At the r2SCAN level, HfVTc (Imma) shows a density of 11.06 g cm⁻³, an E_compound − E_competing phases of -24 meV per atom, a cohesive energy per atom of 6.17 eV atom⁻¹ and a D(E_F) of 0.53 per eV per atom.

At the r2SCAN+U level, double perovskite Ca3WO6 shows a density of 5.17 g cm⁻³ and an E_compound − E_competing phases of 8 meV per atom.

At the r2SCAN+rVV10 level, LiAcS2 (P21/c) shows a density of 5.28 g cm⁻³, an E_compound − E_competing phases of -7 meV per atom and a cohesive energy per atom of 5.07 eV atom⁻¹.

According to r2SCAN, ThRh2Ge2 (I4/mmm) has a density of 10.69 g cm⁻³, an E_compound − E_competing phases of 23 meV per atom, a cohesive energy per atom of 5.84 eV atom⁻¹ and a D(E_F) of 0.64 per eV per atom.

According to r2SCAN, Co4Al3Si (P4/mmm) has a density of 6.45 g cm⁻³, an E_compound − E_competing phases of 13 meV per atom, a cohesive energy per atom of 4.81 eV atom⁻¹ and a D(E_F) of 0.29 per eV per atom.

According to r2SCAN, MoOsZn4 (F-43m) has a density of 11.35 g cm⁻³, an E_compound − E_competing phases of 207 meV per atom, a cohesive energy per atom of 3.14 eV atom⁻¹ and a D(E_F) of 0.56 per eV per atom.

At the r2SCAN+rVV10 level, Hg3ZnS4 (P-43m) shows a density of 6.92 g cm⁻³, an E_compound − E_competing phases of 42 meV per atom and a cohesive energy per atom of 2.41 eV atom⁻¹.

At the r2SCAN+U level, V2Mo2O11 (P21/m) shows a density of 3.95 g cm⁻³ and an E_compound − E_competing phases of 57 meV per atom.

According to r2SCAN, epsilon-FeSi has a density of 6.35 g cm⁻³, an E_compound − E_competing phases of -18 meV per atom, a cohesive energy per atom of 4.94 eV atom⁻¹ and a D(E_F) of 0.33 per eV per atom. Measurements on it find a density of 6.162 g/cm³ (X-ray).

According to r2SCAN, VBe7Sn8Sb16 (P1) has a density of 5.44 g cm⁻³, an E_compound − E_competing phases of 44 meV per atom and a cohesive energy per atom of 3.07 eV atom⁻¹.

According to r2SCAN+U, ScMoO3 (R-3) has a density of 5.27 g cm⁻³ and an E_compound − E_competing phases of 22 meV per atom.

According to r2SCAN, khibinskite (K2ZrSi2O7) has a density of 3.32 g cm⁻³, an E_compound − E_competing phases of -15 meV per atom and a cohesive energy per atom of 6.10 eV atom⁻¹. Experimentally, K2ZrSi2O7 (P21/c) has a density of 3.28 g/cm³ (monoclinic, single crystal, X-ray density, X-ray diffraction).

At the r2SCAN level, MgNi (Pm-3m) shows a density of 5.02 g cm⁻³, an E_compound − E_competing phases of 56 meV per atom, a cohesive energy per atom of 3.27 eV atom⁻¹ and a D(E_F) of 0.31 per eV per atom.

At the r2SCAN level, V20RuSi4C7 (Cm) (no spin) shows a density of 6.18 g cm⁻³, a cohesive energy per atom of 5.86 eV atom⁻¹ and a D(E_F) of 0.406 per eV per atom.

According to r2SCAN, Rb2NaSmF6 (Fm-3m) has a density of 4.25 g cm⁻³ and an E_compound − E_competing phases of 38 meV per atom.

At the r2SCAN+rVV10 level, Ni4SnSb12 (Im-3) shows a density of 7.70 g cm⁻³, an E_compound − E_competing phases of 67 meV per atom, a cohesive energy per atom of 3.39 eV atom⁻¹ and a D(E_F) of 0.55 per eV per atom.